DFT results

harmonic transition-state theory on RPBE//rev-vdW-DF2 run on bond-breaking step SiClCH3* → CH3* + SiCl* on C54-TiSi2(131) (a < b < c) terminated in Si/Ti finished: log10 of the forward rate constant in s⁻¹ (200 °C) = -3.9, log10 of the forward rate constant in s⁻¹ (300 °C) = -1.1, log10 of the forward rate constant in s⁻¹ (400 °C) = 0.9, log10 of the backward rate constant in s⁻¹ (300 °C, per site at unit coverages) = 0.3
ωB97M-V/C-PCM//B3LYP-D4 run on aqueous H2O2 oxidation, with HF participating, of the Si–Ge bond in a cluster mimicking SiGe (Si(OH)3-GeH3), +3 explicit H2O, [etchant] = 1 mol/L, preassociated, alternative to the lowest path, stepwise oxidation (remark: this method missed its lab check; probably too high, as this functional overestimates saddles with a long O-O bond; ωB97M-V's barriers for Ge and SiGe are far above those from measured etch rates) finished: Gibbs energy barrier at 25 °C (largest rise from the reactants or any minimum reached first) = 114.9 kJ/mol
optB88-vdW//rev-vdW-DF2 run on reaction Ru(C2H5)Cp(CO)2* → Ru(C2H4)Cp(CO)2* + H* on Ru(10-15) precovered with 1.8 (Cp) per nm², lateral cell area: 1.69 nm² (remark: the same calculation in rev-vdW-DF2 missed its lab check on clean surfaces' barriers; the barrier may be far too high, as the path may not begin at the reactant's lowest pose) finished: activation barrier from the adsorbed reactant = 1.28 eV, energy of the transition state relative to the gas-phase reactant = -1.91 eV
PBE0-D3(BJ)/SMD//B3LYP-D4 run on aqueous-phase reaction of H2O2 with the hafnium silicate model cluster HfF3–OSi(OH)3 that breaks the Hf–O bond but preserves the O–O bond, explicit solvation by 3 further H2O, 1 mol dm⁻³ etchant, mechanism in which the metal first coordinates the new ligand (remark: this method missed its lab check; the change with temperature is unreliable; B3LYP-D4 and ωB97M-V disagree, so the saddle may be misplaced; the metal has fewer neighbors than in many solids, so may react far more easily than its film; the metal may hold too few waters; ωB97M-V's barriers on metals are below measured ones; forms with a further bridge, which can be much lower, were left out) finished: log10 of the Eyring rate per bond in s⁻¹ (80 °C, 1 mol/L of etchant) = 5.8
RPBE on r²SCAN geometries run on RhAl in Pm-3m, dissolved Ca, rich limits set by the pure elements or spontaneous vacancies, ignoring other compounds (remark: the same calculation in r2SCAN missed its lab check; may not be converged with the cell's size; this route is in doubt) finished: equilibrium activation energy of diffusion by Rh vacancies, from its most stable site (Rh-rich) = 8.20 eV, equilibrium activation energy of diffusion by Rh vacancies, from its most stable site (Al-rich) = 3.44 eV
r²SCAN+rVV10 run on GeSe2 with an amorphous structure, reaction Se-Se + CH3OH → Se-OCH3 + H-Se of one molecule with one Se-Se bond, at one 2.31 Å bond picked for a low product, with the attacked Se bonded to 1 Se and 1 Ge, and the leaving Se to 1 Se and 1 Ge at an angle of 108° to the bond, in the product (remark: a learned potential made the glass) finished: Bader charge of the attacked Se = 0.20 e, Bader charge of the leaving Se = -0.13 e, Bader charge of the molecule's O = -1.00 e, Bader charge of the transferred H = -0.05 e
LAK on r²SCAN geometries run on a-In–Ga–Zn–O with cation ratio In:Ga:Zn = 2:3:1, O atom (bonded to 2 In and 2 Ga; 2.76 Å from the defect) at an O vacancy holding one H (charge +1; as H on metal; the missing O was bonded to 2 In and 2 Ga; nearest metals In at 2.1 Å, Ga at 2.2 Å, Ga at 2.4 Å, In at 2.5 Å and Zn at 2.9 Å) (remark: such values missed their lab check; a learned potential made the glass) finished: quadrupole coupling C_Q of ¹⁷O = 2.46 MHz
DD-PBE0 on HSE06 geometries run on wurtzite GaN in P63mc, W on Ga's site, charge +2, spin 1/2, about Cs symmetry, nucleus: Ga with 4 N at 1.92 to 2.00 Å, 3.27 Å from the atom with the most spin, mean of 2 alike finished: quadrupole coupling eQVzz/h of ⁶⁹Ga = 24.4 MHz, net spin on the atom (in its Voronoi cell) = 0.015 electrons
PBEsol on HSE06 geometries run on m-hafnium(IV) oxide, Lu dopant on a Hf site next to an Y dopant on a Hf site (Lu_Hf–Y_Hf), charge -1, spin 1/2, about C1 symmetry, nucleus: Lu with 7 O at 2.16 to 2.29 Å, part of the defect, 2.24 Å from the atom with the most spin (remark: this charge is never the stable one) finished: net spin on the atom (in its Voronoi cell) = 0.012 electrons
DFT (r2SCAN) run on germanium dangling bond with two Si back-bonds and one Ge back-bond near the SiO2/Si0.5Ge0.5(001) interface, Si0.5Ge0.5 relaxed, 0.6 Å from interface 2 on the Si0.5Ge0.5 side (remark: one site in one model; the same calculation in HSE06 failed its lab check on Si and SiC) finished: transition level above valence band of Si0.5Ge0.5 (0/-1) = 0.26 eV
dielectric-dependent r²SCAN hybrid on r²SCAN geometries run on SiC in P63mc, interstitial N at the Si core of the Frank partial of vacancy type, 4H polytype, Burgers vector 1/4[0001], line along ⟨11-20⟩, fault plane (0001), lowest core structure found, one defect per 12.3 Å of line (remark: the same calculation in r2SCAN missed its lab check in Si; the clean core has a lower form, which was corrected for) finished: binding energy to the dislocation (positive if they attract, charge 0) = 5.17 eV
DFT (r2SCAN) run on antipolar orthorhombic (Pbca) ZrO2 with N on 1.56% of the anion sites and F on 1.56% of the anion sites, stress-free, Zr32O62NF cell (remark: not checked against measurements) finished: energy relative to the polar Pca21 phase = -8.5 meV per formula unit